{"compound": "BiSbSeTe2", "space_group": "C2/m, No. 12", "method": "PET-MAD-S 1.6+D3(BJ) (machine-learned potential)", "lowest Γ-point phonon frequency excluding acoustic modes (imaginary reported as negative) [1/cm]": 40.45}
{"compound": "ordered W0.5Mo0.5N", "space_group": "P3m1, No. 156", "method": "r²SCAN", "lowest Γ-point phonon frequency excluding acoustic modes (imaginary reported as negative) [1/cm]": 99.13}
{"compound": "SnCoSc", "space_group": "Fmmm, No. 69", "method": "GGA-PBEsol", "lowest Γ-point phonon frequency excluding acoustic modes (imaginary reported as negative) [1/cm]": 104.3}
{"compound": "Mo2NbTi", "space_group": "Imm2, No. 44", "method": "GGA-PBE", "lowest Γ-point phonon frequency excluding acoustic modes (imaginary reported as negative) [1/cm]": 169.2}
{"compound": "ordered Sc0.8Al0.2N", "space_group": "C2/m, No. 12", "method": "GGA-PBEsol", "lowest Γ-point phonon frequency excluding acoustic modes (imaginary reported as negative) [1/cm]": 205.3}
{"compound": "ordered Mg0.2Zn0.8S", "space_group": "I-4, No. 82", "method": "GGA-PBEsol", "lowest Γ-point phonon frequency excluding acoustic modes (imaginary reported as negative) [1/cm]": 93.32, "direction-averaged optical dielectric constant": 5.607, "n_avg (long-wavelength limit, mean over directions)": 2.368, "extraordinary minus ordinary refractive index": -0.001}
{"compound": "HfTa2Si6", "space_group": "C222", "method": "SevenNet-0 (machine-learned potential)", "lowest Γ-point phonon frequency excluding acoustic modes (imaginary reported as negative) [1/cm]": 78.45}
{"compound": "Zn5MgO6", "space_group": "P31m, No. 157", "method": "MACE-MPA-0 (machine-learned potential)", "lowest Γ-point phonon frequency excluding acoustic modes (imaginary reported as negative) [1/cm]": 98.82}